DFT results

At the ωB97M-V//r2SCAN+rVV10 level, SiMe2(NMe2)2 adsorbed on α-cristobalite SiO2(101) with 4.9 single silanols per nm² (coverage 0.61 per nm², intact) (remark: the same calculation in r2SCAN+rVV10 missed its lab check) shows an adsorption energy (negative if bound) of -0.97 eV.